amorphous In-Zn oxide (In:Zn = 2:1), O atom (neighbours Zn at 2.16 Å (which has 4 O), In at 2.26 Å (6 O), In at 2.32 Å (6 O), In at 2.32 Å (6 O)), defect-free, quenched sample 6, 1 eV broadening, energy scale calibrated to ZnO's measured peak
functional: LAK with a full core hole on r2SCAN geometries
remark: such values missed their lab check; a learned potential made the glass
O K-edge absorption onset at a cross section of 0.25 Mb: 531.06 eV
O K-edge XAS centroid (528–548 eV): 537.75 eV
photon energy of the 1st of 4 absorption maxima at the oxygen K edge: 532.8 eV
energy of the 2nd of 4 peaks in the O K-edge XANES: 537.1 eV
position of the 3rd of 4 oxygen K-edge X-ray absorption peaks: 545.3 eV
O K-edge XAS peak position (4th of 4 peaks): 547.2 eV

amorphous Ga-Zn oxide (Ga:Zn = 1:2), O atom (neighbours Ga at 1.83 Å (which has 5 O), Zn at 1.92 Å (4 O), Zn at 1.93 Å (3 O); 2.93 Å from the defect) at an O vacancy (charge 0; the missing O was bonded to 1 Ga and 3 Zn; nearest metals Zn at 1.4 Å, Zn at 1.8 Å, Zn at 1.8 Å, Ga at 3.2 Å and Zn at 3.2 Å), 1 eV broadening, energy scale calibrated to ZnO's measured peak
functional: r2SCAN with a full core hole
remark: such values missed their lab check; a learned potential made the glass; includes a lasting rearrangement of the glass
O K-edge absorption onset at a cross section of 0.25 Mb: 532.51 eV
O K-edge XAS centroid (528–548 eV): 538.42 eV
photon energy of the 1st of 2 absorption maxima at the oxygen K edge: 536.2 eV
energy of the 2nd of 2 peaks in the O K-edge XANES: 544.6 eV